[PBEsol] N at the Σ3 (111)[1-10] STGB in bcc W, 1.44 solute atoms/nm² (remark: the same calculation in r2SCAN missed its lab check): most negative segregation energy among the sites, from the most stable site in bulk W (negative = attractive) = -3.17 eV